Simulation summary

At the MACE-MPA-0 (machine-learned potential) level, a neutral phosphorus vacancy in CaNiZnP2 (No. 119) (25-atom cell, from the pure elements) shows an E_f of 0.3 eV.

According to GGA-PBE, neutral hydrogen at an interstitial site in Mg3CTe (No. 221) (35-atom cell, from the pure elements) (remark: doubtful: it includes the strain energy of another functional's geometry) has an E_f of 0.8 eV.

At the PET-OMat-S (machine-learned potential) level, a neutral nitrogen interstitial in ZrTiN2 (No. 166) (28-atom cell, from the pure elements) shows an E_f of 3.6 eV.

At the GGA-PBEsol level, a neutral phosphorus vacancy in BaCd2P2 (No. 164) (30-atom cell, from the pure elements) (remark: doubtful: it includes the strain energy of another functional's geometry) shows an E_f of 2.3 eV.

At the AM05 level, a neutral sulfur vacancy (site 3 of 3) in Zn5S3Se2 (No. 8) (30-atom cell, from the pure elements) (remark: doubtful: it includes the strain energy of another functional's geometry) shows an E_f of 3.4 eV.

At the PET-OMat-S+D3(BJ) (machine-learned potential) level, neutral antisite selenium on the sulfur sublattice in In3GaSe3S (No. 156) (32-atom cell, from the pure elements) shows an E_f of 0.2 eV.

According to GGA-PBEsol, a neutral arsenic vacancy (site 1 of 2) in TiAs (No. 194) (32-atom cell, As-rich) has an E_f of 3.6 eV.

According to GGA-PBE, a neutral arsenic interstitial in InAlAsBi (No. 6) (32-atom cell, from the pure elements) has an E_f of 1.1 eV.

According to PBE+D4, neutral antisite indium on the gallium sublattice (site 2 of 5) in In3Ga5Te3Se5 (No. 156) (48-atom cell, from the pure elements) (remark: doubtful: it includes the strain energy of another functional's geometry) has an E_f of 0.1 eV.

According to r²SCAN, neutral fluorine at an interstitial site in Mo3ReS7Te (No. 156) (36-atom cell, from the pure elements) (remark: doubtful: it includes the strain energy of another functional's geometry) has an E_f of -2.1 eV.

According to PBE+D3(BJ), a neutral Bi interstitial in ScBi2SbTe6 (Cm) (30-atom cell, from the pure elements) (remark: doubtful) has an E_f of 1.9 eV.

At the GGA-PBE level, a neutral nitrogen vacancy in MoN (No. 194) (32-atom cell, Mo-rich) (remark: doubtful: it includes the strain energy of another functional's geometry) shows an E_f of 0.3 eV.

According to r²SCAN, a neutral K vacancy in KBBF (KBe2BO3F2) (R32) (36-atom cell, from the pure elements) (remark: doubtful: it includes the strain energy of another functional's geometry) has an E_f of 7.0 eV.

According to rev-vdW-DF2, a neutral molybdenum vacancy (site 1 of 2) in WMo3Se8 (No. 187) (36-atom cell, from the pure elements) has an E_f of 5.2 eV.

At the LDA level, a neutral lithium vacancy in ferroelectric LiNbO3 (40-atom cell, from the pure elements) (remark: doubtful: it includes the strain energy of another functional's geometry) shows an E_f of 5.5 eV.

At the WC level, neutral antisite zinc on the magnesium sublattice in MgZnO2 (No. 156) (under -1.5% of biaxial strain in the (0001) plane, 36-atom cell, from the pure elements) (remark: doubtful: it includes the strain energy of another functional's geometry) shows an E_f of 2.4 eV.

At the r²SCAN level, a neutral selenium vacancy (next to 1 Mg and 3 Zn) in MgZnSSe (No. 156) (48-atom cell, from the pure elements) shows an E_f of 4.1 eV.

At the optB86b-vdW level, neutral oxygen at an interstitial site in Fe (No. 139) (32-atom cell, from the pure elements) (remark: doubtful: it includes the strain energy of another functional's geometry) shows an E_f of -1.0 eV.

At the GGA-PBE level, a neutral oxygen interstitial in Mg3ZnO4 (No. 166) (32-atom cell, from the pure elements) shows an E_f of 2.4 eV.

At the PBE+D3(BJ) level, a neutral sulfur vacancy in NbWS2Se2 (No. 187) (24-atom cell, from the pure elements) shows an E_f of 4.0 eV.

According to GGA-PBEsol, a neutral manganese vacancy in MnZn (No. 221) (32-atom cell, Mn-rich) has an E_f of 0.5 eV.

At the GGA-PBEsol level, a neutral phosphorus vacancy (next to 1 Al and 3 Ga) in Ga2AlP2As (No. 156) (24-atom cell, from the pure elements) (remark: doubtful) shows an E_f of 3.2 eV.

At the SevenNet-0 (machine-learned potential) level, neutral copper at an interstitial site in Ge3Si7 (No. 160) (30-atom cell, Si-rich) shows an E_f of 0.7 eV.

At the GGA-PBEsol level, neutral antisite ruthenium on the lutetium sublattice in LuRu2Si2 (No. 139) (25-atom cell, from the pure elements) (remark: doubtful: it includes the strain energy of another functional's geometry) shows an E_f of 4.5 eV.